Simulation summary

According to HISS, a Si dangling bond (backed by three Si) with added F near the interface of SiO2 on Si(001) (model 3) (0.9 Å into the Si from interface 2) (remark: one site in one model; shallow levels aren't counted; a lower structure may be missing) has a q for all E$_{F}$ within the Si band gap of 0.00 e.

According to HISS, a Si dangling bond (backed by two Si and one O) with added Cl near the interface of HfO2/SiO2 on Si(001) (0.6 Å into the Si from interface 1, the upper (001) face of Si against SiO2) (remark: one site in one model; shallow levels aren't counted; a lower structure may be missing) has a q for all E$_{F}$ within the Si band gap of 0.00 e.

According to HSE06, an O vacancy with added 2 F near the interface of HfO2 on Si(001) (0.3 Å into the amorphous HfO2 from interface 1, the upper (001) face of Si against HfO2) (remark: one site in one model; shallow levels aren't counted) has a q for all E$_{F}$ within the Si band gap of 0.00 e.

At the HISS level, an O vacancy with added NH near the interface of Si4O5N2 on Si(001) (0.3 Å into the amorphous Si4O5N2 from interface 1) (remark: one site in one model; shallow levels aren't counted) shows a q for all E$_{F}$ within the Si band gap of 0.00 e.